DFT results

Q: What does MN15-L give for Pd3W in I4/mmm (pressurized to 10 GPa)?
A: The near-Fermi-level density of states (DOS, window half-width ≈ 0.2 eV) is 0.613 states/eV per atom and the mean Fermi speed is 4.276 10⁵ m/s.

Task: estimate the LDA result for Pt3Ti5 in Im-3m.
Answer: near-Fermi-level density of states (DOS, window half-width ≈ 0.2 eV) 0.888 states/eV per atom

Q: What does GGA-PBEsol give for TiVW in P4/nmm?
A: The near-Fermi-level density of states (DOS, window half-width ≈ 0.2 eV) is 1.459 states/eV per atom, the VRH shear modulus G is 42.61 GPa, the polycrystalline Young's modulus (Hill) is 118.5 GPa, the C11 is 296.6 GPa, the C12 is 130.1 GPa and the C13 is 133.6 GPa.

Task: estimate the optB86b-vdW result for NbPdSi in P63/mmc.
Answer: near-Fermi-level density of states (DOS, window half-width ≈ 0.2 eV) 0.559 states/eV per atom